Calculated properties

Formula & Symmetry & Functional & Theoretical energy gap [eV] \\
\hline
OsPS & #14 & HSE06 hybrid DFT & 1.7 \\